Simulation summary

compound; symmetry; case; method; remark; result
US2O9; P-1; P substituting for O (site 1 of 9), 1 in 18; N12; -; "total spin magnetic moment of the cell 1 Bohr magnetons; maximum atom-resolved spin moment 0.387 Bohr magnetons"
Pt2PdIn4; R-3m, #166; (10-11) facet, 3.6 Å thick; HISS; -; calculated electronic band gap 0.00 eV
LaAlTaNbO8; P2, #3; -; DFT (r2SCAN); doubtful; directional harmonic mean hole mass ⟨1/mh*⟩⁻¹ 1.322 m_e
CaZnO2; Pnma, #62; (001) facet, 10.7 Å thick; DFT (LDA); -; electron affinity χ 4.45 eV
MgCo6AsP3; P-6m2; Mn substituting for Co (4-fold site), 1 in 18; DFT (r2SCAN); -; "unit-cell parameter a 6.606 Å; lattice parameter c 3.363 Å; avg. dopant–NN distance (4 neighbors) 2.236 Å; ΔV/V (per-atom volumes) 0.282 %"
Ti3MoWRh; I4/mmm, #139; -; DFT (r2SCAN); -; cell volume per atom 15.4 Å³/atom
hexagonal perovskite Ba5Nb4O15; -; Cd_{Nb} (3-fold site), on 1 of 4 sublattice sites; DFT (r2SCAN); -; "total spin magnetic moment of the cell 3 Bohr magnetons; maximum atom-resolved spin moment 0.951 Bohr magnetons"
cadmium silicon phosphide (CdSiP2); I-42d, #122; (110) facet, 14.0 Å thick; HISS+SOC; -; ionization energy 6.19 eV
MgLaNi2P2; P-3m1, #164; -; PET-OMat-S (machine-learned potential); -; formation energy from the elements -0.90 eV/atom
N5S5Cl; C2/c; -; HSE06+D3(BJ); -; "calculated widest DOS gap near the Fermi level EF 2.141 eV; calculated ε(lowest unoccupied) − ε(highest occupied) 2.141 eV"
Ga2Al2SbP3; Pm, #6; -; PBEsol+D3(BJ); doubtful: it includes the strain energy of another functional's geometry; formation energy from the elements -0.29 eV/atom
Hf6C3N2O; P-1, #2; V_{Hf}^0 (next to 3 C and 3 N), 36-site supercell; hybrid DFT (HSE06); -; DOS within ~0.4 eV of EF 0.174 states/eV per atom
Ta2Te2Se; Pm, #6; -; DFT (r2SCAN); -; cell volume per atom 26.5 Å³/atom
Ta3W; P4/mmm; -; rev-vdW-DF2; -; calculated electronic band gap 0.00 eV
ScAgP2Se6; P-31c, #163; 2D sheet, thickness of 4 layers; HISS; doubtful: the cell may not be fully relaxed; ionization energy 6.70 eV
YScAs; P4/nmm, #129; (101) facet, 10.8 Å thick; WC; -; work function Φ 2.77 eV
Pd2Cu2In; C2/m; -; DFT (r2SCAN); -; "unit-cell parameter a 8.537 Å; b 4.000 Å; lattice parameter c 6.097 Å; calculated density 10.29 g/cm3; average nearest-neighbor distance 2.622 Å; average distance between In and its 12 nearest neighbours 2.766 Å"
Fe2Rh2Pt5; Fmmm; (001) surface, 11.5 Å film; PBEsol+DMFT; -; "largest lasting magnetic moment of any d shell in the paramagnetic regime 2.952 Bohr magnetons; largest instantaneous d-electron local moment 3.082 Bohr magnetons"
YMnGe; Pnma, #62; -; DFT (LDA); -; "DOS within ~0.4 eV of EF 0.856 states/eV per atom; maximum atom-resolved spin moment 2.767 Bohr magnetons"
δ′-dititanium nitride; -; Ge_{Ti}, on 1 of 20 sublattice sites; r²SCAN+D3(BJ); -; substitutional energy 3.82 eV
MgZn3S2Se2; Pm, #6; -; hybrid DFT (HSE06); -; "calculated widest DOS gap near the Fermi level EF 2.947 eV; calculated ε(lowest unoccupied) − ε(highest occupied) 2.947 eV"
Zr2VFe3; P63/mmc; -; MACE-MPA-0 (machine-learned potential); -; "elastic constant C44 20.94 GPa; Poisson's ratio (Hill) 0.366; polycrystalline longitudinal sound velocity 5.357 km/s; shear sound speed (polycrystalline) 2.464 km/s; elastic Debye temperature θD 335.2 K"
IrCo2Ni; P-6m2, #187; (11-20) facet, 7.8 Å thick; DFT (LDA); -; net magnetization 1.13 μ_B/atom
Ru3Pt2Ni; Cm, #8; (010) facet, 5.4 Å thick; hybrid DFT (HSE06); -; "DOS within ~0.2 eV of EF 0.556 states/eV per atom; DOS spin polarization near EF 13.21 %; maximum atom-resolved spin moment 1.935 Bohr magnetons"
Pb7S4Se3; P1, #1; As_{Se} (site 2 of 3), on 1 of 6 sublattice sites; r²SCAN+rVV10; doubtful; substitutional energy 1.69 eV
Co3Al; Fm-3m, #225; -; WC; -; "DOS within ~0.4 eV of EF 1.187 states/eV per atom; DOS spin polarization near EF -64.58 %; maximum atom-resolved spin moment 1.729 Bohr magnetons"
Ti3Bi; Pm-3n; -; DFT (LDA); -; DOS within ~0.4 eV of EF 1.544 states/eV per atom
HfSeTe; C2/m, #12; -; rev-vdW-DF2; -; DOS within ~0.4 eV of EF 0.141 states/eV per atom
TaWMo4Al2; R-3m, #166; Hf_{Ta}, on 1 of 4 sublattice sites; DFT (r2SCAN); -; substitutional energy 0.55 eV
Mg2In3GaO8; R-3m, #166; Mg_{In}^0, 56-site supercell; DFT-PBEsol; doubtful: the moment doesn't fit the electron count, so bands are partly filled on this k-mesh; "total spin magnetic moment of the cell 0.777 Bohr magnetons; maximum atom-resolved spin moment 0.049 Bohr magnetons"
Hf3Pt2NiAl3; P-62m; -; DFT-PBEsol; -; bulk elastic modulus 169 GPa
NbPd8; -; (100)-oriented film, ~8 Å slab cut parallel to {110} of the cubic parent structure, with Ni occupying the outermost Pd sites; DFT-PBEsol; -; "average nearest-neighbor distance 2.511 Å; geometric thickness (center to center of the outermost atoms) 6.346 Å; substituent–host nearest-neighbor distance in the film 2.453 Å"